DFT results

1. Lu1 O6 Ti2 Y1 in P4/mmm: DFT-r2SCAN formation energy -3.17 eV/atom
2. C1 Na6 Se1 in P-6m2: DFT-PBEsol formation energy 0.15 eV/atom
3. Br3 Li6 N1 in Fm-3m: DFT-PBE formation energy -1.10 eV/atom
4. KSnI2Br in P4/mmm: AM05 formation energy -1.13 eV/atom